DFT results

Crystal & Symmetry & System & Functional & Result \\
\hline
hexagonal Ru & P6$_{3}$/mmc & (0001) cleavage through a layer of substitutional Os on Ru sites, 3.95 Os per nm² or 1 per 4 primitive cells of the plane, neutral cell, cut between atomic planes 2.13 Å apart, with Os in the crystal before cleaving & DFT (r2SCAN) & QTAIM atomic charge q(Os) -0.09 e; closest Os-Ru contact 2.636 angstrom \\
tetragonal Al$_{3}$Ru$_{2}$ & I4/mmm & Os substituting for Ru & DFT (r2SCAN) & QTAIM atomic charge q(Os) -3.66 e; Os magnetic moment 0 Bohr magnetons; relaxation volume 0.4 Å³; closest Os-Al contact 2.52 angstrom; closest Os-Ru contact 3.04 angstrom \\
Mo2N & I41/amd & interstitial Os & DFT (r2SCAN) & QTAIM atomic charge q(Os) -0.79 e; Os magnetic moment 0 Bohr magnetons; relaxation volume 22.7 Å³; closest Os-Mo contact 2.32 angstrom; closest Os-N contact 2.76 angstrom \\
NbB2 & P6/mmm & Os migration by the vacancy mechanism, on Nb's site, paired with a vacancy of Nb & DFT (r2SCAN) & Bader charge on Os at the saddle point -0.26 e; local magnetic moment on Os in the transition state 0 Bohr magnetons; relaxation volume at the saddle point 3.0 Å³; d$_{min}$(Os-B) at the TS 2.13 angstrom; d$_{min}$(Os-Nb) at the TS 2.63 angstrom \\